Calculations on the etch step (*Ge)2SiCl2 + HCl(g) → (*Ge)SiCl3 + *GeH (HCl breaking the Si-Ge back bond; once the site has reacted with 1 Cl2; Ge in place of three of the site's Si neighbours) on mono-Cl-terminated Si(100)-(2×1) (one Cl bonded to each dimer atom) (cell area 1.18 nm²) with ωB97M-V//r2SCAN+rVV10 (remark: r2SCAN+rVV10 missed its lab check on barriers; a lower path may exist; includes the strain of a crowded layer) yield an activation barrier (from the adsorbed state) of 2.10 eV, a transition-state energy (relative to the separated reactants) of 1.93 eV, a reverse barrier of 2.10 eV and an overall barrier (largest rise from any state to a later one) of 2.10 eV. Calculations on the etch step (*O)Si(OH)3 + H2O(g) + H2O(g) → *OH + H2O(g) + Si(OH)4(g) (H2O breaking the last Si-O back bond, with a second H2O as the proton's relay; once the site has reacted with 2 H2O) on α-cristobalite SiO2(101) with 4.9 single silanols per nm² (1.63 nm² cell) with HSE06-D3(BJ)//r2SCAN+rVV10 (remark: r2SCAN+rVV10 missed its lab check on barriers; a higher saddle may lie on the way; the saddle covers only a later part of the step) yield an activation barrier (from the adsorbed state) of 2.56 eV and a transition-state energy (relative to the separated reactants) of 1.11 eV.